Calculated properties

1. TaSi2 (P6222), Si vacancy: r2SCAN + dilute-defect thermodynamics (remark: this method missed its lab check on diffusion in compounds) E_f^eff (300 °C, stoichiometric) 2.00 eV, effective defect formation energy E_f,eff from the local Arrhenius slope of concentration at 300 °C, off-stoichiometric with 0.2 at.% excess Si 3.00 eV, effective defect formation energy E_f,eff from the local Arrhenius slope of concentration at 300 °C, off-stoichiometric with 0.2 at.% excess Ta 0.87 eV
2. ferroelectric orthorhombic hafnia, K_i migration, path: the lowest for long-range travel along one line, charge +1: hybrid DFT (HSE06) (remark: a rival form or path lies close; not checked against measurements) volume of migration, defined as +∂Em/∂p 2.2 Å^3, rate of change of the diffusion barrier with equibiaxial tensile strain in the (001) plane 69 meV/%, strain derivative of the migration barrier for uniaxial stress along [100] (tensile strain positive) 49 meV/%
3. amorphous Al2O3 with 7.2 OH per nm², HfCl4 adsorbed on a full inhibitor layer of acetic acid (bound by AcOH + OH* → C2H3O2* + H2O; 5.4 per nm²), 1.11 nm² cell: transition-state theory on rev-vdW-DF2//r2SCAN+rVV10 (remark: not checked against measurements; one patch of a glass that a learned potential made; the reference layer relaxed to a lower form; the slab has a lower form; with estimated vibrations) Arrhenius activation energy Ea,des for desorption of the intact molecule, T = 250 °C 1.41 eV, lg(k_des/s⁻¹), molecular desorption, T = 150 °C 1.9, lg(k_des/s⁻¹), molecular desorption, T = 250 °C 5.1, lg(k_des/s⁻¹), molecular desorption, T = 350 °C 7.3
4. electron-induced dipolar dissociation of gaseous SiH2FBr into H⁻ and SiHFBr⁺: B2GP-PLYP-D3(BJ)//ωB97X-D3(BJ) (remark: not checked against measurements) reaction threshold energy from thermochemistry at 0 K 11.23 eV
5. tetragonal (P42/nmc) HfO2 with Ba on 6.25% of the cation sites and Mo on 6.25% of the cation sites, stress-free, one quasi-random Hf28Ba2Mo2O64 cell: r2SCAN+rVV10 (remark: not checked against measurements; the tetragonal cell is distorted, and is tetragonal only on average) polycrystalline bulk modulus in the Hill approximation 193 GPa, shear modulus (Voigt–Reuss–Hill average) 49 GPa
6. bare Mo(110) surface, ordered monolayer of the alkyne C8H6 (R-C≡CH → RCC* + ½ H2, R = phenyl), 3.58 molecules per square nanometre, with 1 in the computational cell: rev-vdW-DF2 (remark: this kind of calculation missed its lab check) monolayer thickness (top atom of the uncoated surface to top atom of the molecules, excluding H) 5.3 Å
7. amorphous TiO2 with 4.1 OH per nm², reaction O-H* + Ru(tmm)(CO)3 → O-Ru(CO)3(tmm·H)* (Ru(tmm)(CO)3 = tricarbonyl(trimethylenemethane)ruthenium) at a full inhibitor layer of pyridine (bound by pyridine + H* → C5H6N*; 1.4 per nm²), less one molecule per cell,, 1.46 nm² cell, gas at 10 Pa: transition-state theory on rev-vdW-DF2//r2SCAN+rVV10 (remark: not checked against measurements; one patch of a glass that a learned potential made; the product can fall back, so it assumes a further step that takes 1 s; with estimated vibrations) log10(net TOF / s⁻¹) at 150 °C, without competing reactions -6.1, log10(net TOF / s⁻¹) at 250 °C, without competing reactions -7.5, log10(net TOF / s⁻¹) at 350 °C, without competing reactions -8.5
8. slab model of the monoclinic Hf0.5Zr0.5O2 (110) surface (P21/c, free-standing, 16 cation layers), Hf/Zr/Hf/Zr plane sequence, bare faces: r2SCAN+rVV10 (remark: not checked against measurements) CN_eff (cation layer 13 from the higher-E_vac side) 6.7, CN_eff (cation layer 14 from the higher-E_vac side) 6.7, CN_eff (cation layer 15 from the higher-E_vac side) 6.5, CN_eff (cation layer 16 from the higher-E_vac side) 5.3